Calculated properties

We ran HSE06 ΔSCF on r2SCAN+rVV10 geometries on a C atom (in C4H11NSi; bonded to 3 H and Si) of the adsorbed product of the step O-SiMe2(NMe2)* + H → O-SiMe(NMe2)(CH2)* + H2 (earlier: SiMe2(NMe2)2 binds at O-H and loses NMe2 as HNMe2) on (101) face of alpha-cristobalite SiO2 carrying 4.9 hydroxyls per square nanometre as single silanols (surface concentration Γ = 0.61 nm⁻²) (remark: not checked against measurements; the product may have lower forms) and found that its ΔE_b(C 1s) vs. C bound to 3 H and one Si in gaseous (CH3)2Si[N(CH3)2]2 is 0.40 eV.